Simulation summary

rock-salt neptunium arsenide(0 0 1) surface, film thickness 14.3 Å by DFT-PBEsol → specific surface energy 1.06 J/m2